Computed values

At the r2SCAN meta-GGA level, the (112̄0) facet of BaHfSi₃O₉ (space group P6̄c2) (half a layer of Si₂O₄ termination above O) shows an occupied surface-state level above the bulk VBM of 1.71 eV, a bulk CBM minus lowest unoccupied surface-state energy of 0.80 eV and a mean of the two principal surface stresses (tension positive) of 1.6 N/m.
At the HSE06 hybrid DFT level, the random-alloy phase of Zn₀.₁₁₁Mg₀.₈₈₉Te (space group F4̄3m) shows a theoretical band gap with SOC of 2.89 eV and a theoretical bowing parameter b of the energy gap of 0.67 eV.
According to r2SCAN meta-GGA, MgHf3N4 (space group Pm-3m) has a ΔHf of -1.83 eV atom⁻¹.
At the HSE06 hybrid DFT level, Co in an interstitial position paired with a substitutional In impurity (Coᵢ–In_Si) in diamond cubic elemental silicon (remark: shallow levels aren't counted) shows a sole stable charge state q of 0 e.
According to r2SCAN+rVV10 with HSE06 band edges, a B-on-Ge substitution (B_Ge) in Sr₂AlGeP (space group P2₁/m) has a 0–0 transition energy for hole capture starting from charge state -1 of 0.38 eV, a lattice relaxation energy for hole capture by the -1 charge state of 0.45 eV, a ⟨ħω⟩ (h⁺ capture, initial q = -1) of 25 meV, a HR factor S, lower limit (h⁺ capture, charge state -1) of 18.0 and a classical barrier for nonradiative hole capture in charge state -1 of 0.00 eV.
At the r2SCAN+U level, BaFeTeO₆ (space group P312) shows a Fe local moment of 3.41 μB.
According to r2SCAN with HSE06 band edges, a Fe-on-La substitution (Fe_La) in hexagonal lanthanum sesquioxide (remark: further charges may be stable) has a (0/-1) defect level above the top of the valence band of 3.32 eV, a (0/-1) defect level below the bottom of the conduction band of 1.97 eV, a (-1/-2) defect level above the top of the valence band of 4.36 eV, a (-1/-2) defect level below the bottom of the conduction band of 0.92 eV, a (-2/-3) defect level above the top of the valence band of 4.96 eV and a (-2/-3) defect level below the bottom of the conduction band of 0.33 eV.
According to r2SCAN meta-GGA, the (100) surface of PtAuF6 (space group P-1) (ending in half a plane of AuF2 over F) has a surface relaxation Δz of the outer F atoms (relative to the slab center, outward positive) of -0.07 Å and a surface relaxation Δz of the outer Au atoms (relative to the slab center, outward positive) of -1.19 Å.